Crystal, Space group, Functional, Result
DyScGe, I4/mmm, r2SCAN, density ρ 6.71 g/cm^3; energy relative to the most stable decomposition products -23 meV per atom; density of states at the Fermi energy 0.55 per eV per atom
Cs2Fe2O3Se, Pma2, r2SCAN, density ρ 4.68 g/cm^3; energy relative to the most stable decomposition products 10 meV per atom; cohesive energy 4.29 eV/atom
MgMn2As2, P-4m2, r2SCAN, density ρ 4.35 g/cm^3; cohesive energy 3.34 eV/atom
Cs2LiPdCl6, P4/mmm, r²SCAN+rVV10, density ρ 3.81 g/cm^3; energy relative to the most stable decomposition products 16 meV per atom; cohesive energy 3.25 eV/atom